Simulation summary

Within B3LYP-D4/C-PCM with no outer waters, [Au(C2H8N2)(OH)(H2O)]²⁺(aq) (square planar, singlet, ligand bound by 2 amine N; ligand, in any protonation state: ethylenediamine) is found to have a r(O–H) for the most positive H of 0.977 Å, an E_ZPE of 410.9 kJ mol⁻¹ and a co-ordination number of the gold centre of 4.
Within r2SCAN+rVV10, the reaction O-Si(NMe2)3* + NH3 → O-Si(NH2)(NMe2)2* + HNMe2 (co-reactant's ligand exchange; following O-H* + Si(NMe2)4 → O-Si(NMe2)3* + HNMe2; the grafted Si is bonded to one O of the surface) on low-cristobalite SiO2(101) carrying 4.9 single (Q³) SiOH groups per 100 Å² (1.63 nm² supercell) is found to have a ZPVE correction to ΔE‡ referenced to the adsorbed reactants of 0.12 eV, a change in zero-point energy from the separated reactants to the transition state of 0.20 eV, a vibrational zero-point contribution to the adsorption energy ΔE_ads in the pre-reaction complex of 0.08 eV and a zero-point energy correction to the reaction energy (separated reactants to separated products) of 0.06 eV.
cyclo[C(CH2)CHCHCHCH] adsorbate on Si-terminated ZrSi2(021), Miller indices for c < a < b was studied in r2SCAN+rVV10//rev-vdW-DF2 (remark: the same calculation in rev-vdW-DF2 missed its lab check on binding energies), where its ΔG_ads (harmonic approximation, 200 °C, 10 Pa) equals -1.25 eV, its ΔG_ads (harmonic approximation, 300 °C, 10 Pa) equals -0.97 eV and its ΔG_ads (harmonic approximation, 400 °C, 10 Pa) equals -0.69 eV.
Within DFT (r2SCAN), a Zn atom (bonded to 4 O; 3.70 Å from the defect) at an O vacancy (charge 0; the missing O was bonded to 1 Ga and 3 Zn; nearest metals Ga at 1.4 Å, Zn at 1.7 Å, Zn at 1.7 Å, Zn at 2.3 Å and Zn at 3.3 Å) in amorphous In-Ga-Zn oxide (In:Ga:Zn = 1:1:2) (remark: such values missed their lab check; a learned potential made the glass; the sign means little, as η is near 1) is found to have a C_Q (e²qQ/h) of ⁶⁷Zn of 11.0 MHz and an electric field gradient asymmetry parameter of 0.95.
Within DD-PBE0 on HSE06 geometries, nickel substituting for aluminum in alpha-Al2O3 [R-3c, no. 167] (charge -1, spin 1, about C3 symmetry, nucleus: Al with 6 O at 1.86 to 1.98 Å, 3.49 Å from the atom with the most spin, mean of 3 alike) (remark: the isotropic part lacks core polarization) is found to have a ²⁷Al isotropic hyperfine coupling constant of 0.18 MHz and a ²⁷Al dipolar hyperfine coupling b (A∥ = a_iso + 2b) of 0.47 MHz.
A C atom (in C4H10Ga; bonded to 2 H, C and Ga; one of 2 alike) of the adsorbed product of the step O-H* + GaEt3 → O-GaEt2* + C2H6 on hydroxylated rutile SnO2(110) with 4.7 terminal and 4.7 bridging OH per nm² (surface concentration Γ = 0.78 nm⁻²) was studied in r2SCAN ΔSCF on r2SCAN+rVV10 geometries (remark: not checked against measurements; the product may have lower forms), where its core-level binding-energy shift of C 1s with respect to C bonded to 2 H, C and Ga in GaEt3 vapor equals -0.84 eV, its initial-state C 1s core-level binding-energy shift relative to C bonded to 2 H, C and Ga in GaEt3(g) equals 0.15 eV and its final-state (screening) part of the C 1s shift (relative to C bonded to 2 H, C and Ga in gaseous GaEt3) equals -0.99 eV.
Silver substituting for magnesium in Mg3CdTe4 [P-43m, no. 215] (ordered structure, atoms exchanged with the bulk elements) was studied in hybrid DFT (HSE06) (remark: not checked against measurements), where its formation energy ΔEf with the Fermi level at the center of the bandgap equals 1.97 eV, its preferred defect charge q with the electron chemical potential at mid-gap equals -1 e, its formation energy in the +1 charge state with the Fermi level at the valence band maximum equals 2.67 eV, its formation energy in the 0 charge state with the Fermi level at the valence band maximum equals 2.80 eV and its formation energy in the -1 charge state with the Fermi level at the valence band maximum equals 3.35 eV.
Within PBEsol with a finer k-mesh on r2SCAN+rVV10 geometries, a shorted capacitor of polar (Pca21) Hf0.5Zr0.5O2 (001) between Si-ended CoSi2(001) electrodes (8 cation planes thick, ordered alloy, fluorite-type CoSi2 strained to fit the film, abrupt single-domain model, polarization counted from cubic fluorite, with 1 O added for each outermost cation at its top interface, polarized toward the top interface) (remark: the same calculation in HSE06 missed its lab check; the electrode is strained by up to 5.1%; an electrode reconstructed) is found to have an n-type SBH (polarization away from the interface) of 1.20 eV, a Schottky barrier for electrons ΦBn (P toward the contact) of 0.93 eV, a Φp (P pointing away from the interface) of 2.82 eV and a hole SBH at the interface on the head side of the polarization vector of 3.09 eV.
Within hybrid DFT (HSE06), a pair made of magnesium substituting for indium and tin substituting for indium in bixbyite In2O3 [Ia-3, no. 206] (ground-state configuration in each charge state) (remark: not checked against measurements) is found to have a relaxation volume of the defect with charge 0 of -6.5 Å³, a lowest (most negative or least positive) strain derivative of the formation energy among defect orientations, (001) biaxial tension, q = 0 of 71 meV/%, a maximum dE_f/dε over defect orientations for biaxial tensile strain in the (001) plane, charge state 0 of 72 meV/%, a dE_f/dε for uniaxial stress ∥ [110] (ε > 0 in tension, q = 0, min. over orientations) of 10 meV/% and a strain derivative of the defect formation energy for uniaxial stress along [110] (tensile strain positive), charge state 0, maximum over defect orientations of 39 meV/%.
Within HSE06 ΔSCF on r2SCAN geometries, amorphous In-Ga-O with In:Ga = 3:1 (pristine) (remark: such values missed their lab check; a learned potential made the glass) is found to have a shift of the mean BE(O 1s) − BE(In 3d) versus crystalline In2O3, maximum over 8 quenched samples of -0.01 eV and a 1-standard-deviation spread of the change in the mean oxygen 1s minus indium 3d binding energy difference over 8 quenched samples of 0.03 eV.
Within r2SCAN on HSE06 geometries, a pair made of fluorine substituting for oxygen and magnesium substituting for gallium in monoclinic Ga2O3 (charge +1, spin 1/2, on the O site with 3 Ga at a mean 1.91 Å and the Ga site with 6 O at a mean 2.00 Å, about C1 symmetry, nucleus: F with 1 Ga at 1.90 Å and 1 Mg at 2.11 Å, part of the defect, 3.1 Å from the atom with the most spin) is found to have a local spin population from Voronoi analysis of -0.001 electrons.
Within r2SCAN on r2SCAN+rVV10 geometries, a surface P atom (bonded to 3 In, and to Al of the adsorbate; 0.1 Å below the adsorbate-free surface's top heavy atom; one of 2 alike) beside the adsorbed product of the step AlMe3 → AlMe2* + Me* on clean InP(110) surface (surface concentration Γ = 0.68 nm⁻²) (remark: the product may have lower forms) is found to have an initial-state Bader charge of P (no core hole) of -1.18 e, a Bader charge on P in the core-hole state, including the charge of the hole of -1.09 e and a difference between the highest and lowest initial-state P 2p3/2 shifts of like atoms of 0.25 eV.
One Kr atom in amorphous LaAlO3 network (site of lowest insertion energy in one supercell, nearest atom of the unperturbed glass 2.11 Å from its center, tightest contact Kr–O 2.89 Å, thermal motion neglected) was studied in r2SCAN+rVV10 (remark: a learned potential made the glass; bonds of the glass change; counted from a lower form of the glass), where its net charge on the Kr atom by Bader partitioning equals -0.01 e, its largest atomic displacement u_max (glass atoms only) equals 1.30 Å and its deformation energy of the glass equals 0.48 eV.
Within HSE06 on r2SCAN+rVV10 geometries, Lu-doped m-HfO2 (P21/c), 6.25 cat% Lu, with 1.56% compensating O vacancies (on a (111) polar-phase template at -2% epitaxial strain, in its own energetically favored orientation, one Hf30Lu2O63 quasirandom configuration) (remark: not checked against measurements; the monoclinic phase is strongly distorted) is found to have an offset of the highest occupied level from that of the polar Pca2_1 film, aligned at the anions of -0.04 eV and a ΔEC relative to the polar Pca21 film (aligned at the anions) of 0.37 eV.
Si-Ge bond breaking by H2O, with assistance from NH3, in the water-solvated SiH3-GeH3 cluster model of SiGe (microsolvated by 3 additional H2O, c(etchant) = 1 mol/L, direct path without an adduct) was studied in ωB97M-V/SMD//B3LYP-D4 (remark: this method missed its lab check), where its reactant complex (RC) electronic energy relative to infinitely separated reactants equals -21.7 kJ mol⁻¹, its electronic energy of the first transition state relative to the separated reactants (Si-O forms, Si-Ge breaks and H transfer) equals 37.2 kJ/mol, its electronic energy change from the separated reactants to the intermediate in which the bond is broken and the central atom bears a new group equals -13.9 kJ mol⁻¹, its ΔE_elec of the H-transfer transition state TS2 vs. separated reactants equals 5.4 kJ mol⁻¹ and its ΔE_elec of the product complex vs. separated reactants equals -80.8 kJ mol⁻¹.
Within r2SCAN with a full core hole, an O atom (neighbours Zn at 1.84 Å (which has 3 O), Zn at 1.89 Å (4 O), In at 2.02 Å (5 O); 3.56 Å from the defect) at an O vacancy (charge 0; the missing O was bonded to 1 In and 3 Zn; nearest metals Zn at 1.7 Å, In at 2.4 Å, Zn at 2.4 Å, Zn at 2.7 Å and Zn at 3.0 Å) in amorphous In-Zn-O with In:Zn = 1:2 (remark: such values missed their lab check; a learned potential made the glass) is found to have a defect-induced shift of the same atom's O K-edge onset of 0.04 eV and a ΔE_centroid (O K-edge XAS, relative to the same atom without the defect) of 0.04 eV.